DFT results

DFT (LDA) gives NbTi2C2N (space group P3m1) a V/N of 9.9 Å3/atom.
DFT (r2SCAN) gives LaAlGe (space group P6/mmm) an out-of-plane (c-axis) ρλ product of 29.80 10⁻¹⁶ Ω m².
DFT-PBEsol gives ScAuO (space group P4/nmm) a G_VRH of 34.19 GPa, a modulus of elasticity (Hill average) of 92.78 GPa, a C11 of 153.1 GPa, a C12 of 106.2 GPa, a C13 of 81.96 GPa and a C33 of 134.2 GPa.
DFT-PBEsol predicts that Hf2TiRu3Fe3Sn3 (space group Imm2) (on the lattice of Hf2TiRu3Fe3Ge3) has a calculated energy gap of 0.00 eV.
HSE06+BSE predicts that tetragonal As2Mg2Sr (space group I4/mmm) has a median energy of optical transitions of 3.615 eV.
r²SCAN+D3(BJ) gives tetragonal copper aluminum diselenide (CuAlSe2) (space group P42/m) a total energy with respect to the I-42d structure of 148.7 meV per atom.
DFT (r2SCAN) predicts that rhombohedral ordered Ba0.5Sr0.5F (space group R-3m) (-1.5% (0001) biaxial strain) has a unit cell dimension a of 4.382 Å, a length of lattice vector c of 20.10 Å, a density ρ of 3.918 g/cm^3, an average nearest-neighbor distance of 2.502 Å, a shortest Ba–neighbor distance in the first coordination shell of 2.689 Å and a distance from barium to the furthest atom in its first coordination sphere of 2.689 Å.
Stillinger-Weber (force field) predicts that trigonal Cd5S4Se2Zn (space group P3m1) has a V/N of 24.8 Å3/atom.